According to PBEsol, BaSeO3 [P21/m] has a shortest distance between two atoms of 1.717 Å.
According to LDA, the (11-20) surface of HgZn2Te3 [P3m1] (6.6 Å film) (remark: doubtful: it includes the strain energy of another functional's geometry) has a surface energy of 0.34 J/m2.
According to HSE06, a (11-20) film of Ga2NAs (about 7 Å thick (on the ordered crystal's own axes)) has a theoretical band gap of 1.28 eV.
According to PBE, the (0001) surface of TaGeSi [P3212] (8.9 Å film) has a surface energy of 2.04 J/m2.